Simulation summary

With AM05, we obtain for Sc5SiSe2S2 (C2/m, No. 12) (remark: doubtful: it includes the strain energy of another functional's geometry) an E_mix (ref. Sc5SiSe4 and Sc5SiS4, both I4/m) of 9.229 meV atom⁻¹.